First-principles data

At the HSE06-D3(BJ)//r²SCAN+rVV10 with a ωB97M-V cluster correction level, the reaction O-H* + SiMe(OMe)3 + H2O → O-SiMe(OMe)2* + MeOH + H2O (first ligand exchange) on α-cristobalite SiO2(101) surface with 4.9 single silanol groups/nm² (1.63 nm² cell) (remark: not checked against measurements) shows a co-adsorption energy of both molecules before reaction, negative if bound of -1.83 eV, a reaction energy after byproduct desorption, relative to the separated reactants of -0.64 eV, an energy change on going from infinitely separated reactants to surface-bound products, before any desorb of -1.79 eV and a desorption energy of both products into the gas phase of 1.15 eV.